First-principles data

Task: estimate the transition-state theory on ωB97M-V//r²SCAN+rVV10 result for the reaction O-H* + Hf(MeCp)2Me(OMe) → O-Hf(MeCp)2Me* + MeOH (Hf(MeCp)2Me(OMe) = methoxo(methyl)bis(methylcyclopentadienyl)hafnium) at a full inhibitor layer of (dimethylamino)trimethylsilane (bound by SiMe3(NMe2) + H* → SiC3H9* + C2H7N; 2.8 per nm²), less one molecule per cell, on OH-terminated amorphous SiO₂ (4.1 OH nm⁻²) (1.45 nm² slab cell, gas phase at 10 Pa) (remark: not checked against measurements; an unconfirmed saddle; one patch of a glass that a learned potential made; the separated products may be too high; the slab has a lower form; with estimated vibrations).
Answer: log10 of the site-normalized net reaction rate in s⁻¹ at 150 °C, with competing channels neglected -0.4, log10 of the site-normalized net reaction rate in s⁻¹ at 250 °C, with competing channels neglected -0.6 and log10 of the site-normalized net reaction rate in s⁻¹ at 350 °C, with competing channels neglected -1.0